DFT results

compound  system  method  shortest distance from the molecule's N to an inhibitor's H [Å]  height of the precursor's Hf above the undisturbed layer's top heavy atom [Å]  net Bader charge of the adsorbed molecule [e]
bare (110) face of tungsten  tetrakis(dimethylamido)hafnium adsorbed on a full inhibitor layer of diethyl sulfide (bound by Et2S → C2H5S* + C2H5*; 2.7 per nm²), 1.48 nm² cell  r²SCAN+rVV10  2.45  2.9  0.01